Calculated properties

Crystal & Space group & Theory & Volume per atom [A^3/atom] \\
\hline
ZrSnO4 & Cmmm & PET-OMat-S (machine-learned potential) & 12.9 \\